DFT results

| Compound | Space group | System | Functional | Remark | Result | observed |
|---|---|---|---|---|---|---|
| Ag2PbSiS2Se2 | Fmm2 | - | DD-RSH-CAM+SOC | - | calculated bandgap energy 2.0 eV | - |
| SrCa2As2 (strontium calcium arsenide) | No. 164 | - | PET-OMat-S (machine-learned potential) | - | formation energy from the elements -1.2 eV per atom | - |
| Pb3P4 (lead phosphide) | No. 215 | - | PET-OMAD-S (machine-learned potential) | - | bulk elastic modulus 20 GPa | - |
| AlN | Fm-3m | +2.4% biaxial strain in the (001) plane | WC | - | strain energy per atom 13.07 meV atom⁻¹; ⟨σ∥⟩ (tension positive) 10.16 GPa | - |
| MnO (manganese oxide) | No. 36 | - | AM05 | - | maximum local spin moment 3.998 Bohr magnetons | MnO (Fm-3m): ordered moment = 4.892 μB (for Mn, bulk) |
| MgHg3Te4 (magnesium mercury telluride) | No. 115 | - | r²SCAN | - | V/N 35 Å³ per atom | - |
| Sn3Si7 | I-4m2 | +3% uniaxial strain along [110], other dimensions held | GGA-PBEsol | without LO-TO splitting | ω_max(Γ) 442 cm-1 | - |
| LaYGaAl | Amm2 | - | GGA-PBEsol | - | lowest zone-center optical phonon frequency (negative if imaginary) 97.34 cm-1; electron-phonon coupling constant λ 0.421; electron MFP at room temperature 3.216 nm | - |
| LiCuHfBr6 (lithium copper hafnium bromide) | No. 146 | under +0.75% shear between [1-100] and [0001] | r2SCAN+D3(BJ) | without LO-TO splitting | ω_max(Γ) 253 cm-1 | - |
| Ag2NaAsSe4 | No. 82 | - | GGA-PBEsol | - | calculated bandgap energy 0.1 eV | - |
| dolomite-type SrMgC2O6 | - | under biaxial strain of -1% in the (0001) plane | r2SCAN+D3(BJ) | - | lowest zone-center optical phonon frequency (negative if imaginary) 88.81 cm-1; orientationally averaged electronic relative permittivity εr,∞ 2.626; directionally averaged long-wavelength refractive index 1.621; birefringence n∥ − n⊥ relative to the optic axis -0.161 | - |
| YAsTe | No. 129 | at 4.5 GPa | vdW-DF2 | - | lowest zone-center optical phonon frequency (negative if imaginary) -36.41 cm-1 | - |
| CsScS2 (cesium scandium sulfide) | No. 160 | - | HISS | - | V/N 26 Å³ per atom | - |
| Be2SnZn2Te5 (beryllium tin zinc telluride) | No. 44 | - | MACE-MPA-0 (machine-learned potential) | - | V/N 29 Å³ per atom | - |
| YNiHgSi2 (yttrium nickel mercury silicide) | No. 119 | - | DFT-LDA | - | density of states within about 0.2 eV of the Fermi energy 0.251 states/eV per atom | - |
| RbH2SI | Pmma | - | DSH | - | calculated Eg^dir 6.745 eV | - |